{"formula": "Ba₂SeTe (110)", "sg": "P4/mmm", "case": "film 16.9 angstroms in thickness", "xc": "r2SCAN meta-GGA", "VBM depth below vacuum [eV]": 4.53}